Simulation summary

[r2SCAN] Be1 F4 Sr1 (space group I41/a): enthalpy of formation = -3.91 eV per atom
[r2SCAN] B4 Hf1 Mg1 (space group Immm): enthalpy of formation = -0.57 eV per atom
[r2SCAN] Ga8 Hf1 Pt8 Ta7 (space group F-43m): enthalpy of formation = -0.71 eV per atom
[HSE06] Ca1 F8 Li1 Na1 Zr1 (space group I-4): enthalpy of formation = -3.67 eV per atom